Calculated properties

[PBEsol] A15 IrV₃: density of states within about 0.2 eV of the Fermi level = 0.668 states/eV per atom
[r²SCAN] BaIrAgIn2 (I4mm), -1% uniaxial strain along [110]: density of states within about 0.2 eV of the Fermi level = 0.565 states/eV per atom, energy relative to the unstrained cell = 0.351 meV/atom, uniaxial stress, positive in tension = -0.383 GPa
[PBEsol] WVZrC₂ (R3m, #160), +2.4% biaxial strain in the (0001) plane (remark: doubtful: the k-mesh, or the interpolation on it, may be too coarse): density of states within about 0.2 eV of the Fermi level = 0.319 states/eV per atom
[PBE+SOC] β1-ZnPd, -0.8% uniaxial strain along [001]: density of states within about 0.2 eV of the Fermi level = 0.212 states/eV per atom, mean Fermi velocity = 11.31 10⁵ m/s